Computed values

- orthorhombic MgZn3S4 (Pmm2): DFT (PBE) electron effective mass 0.19 m_e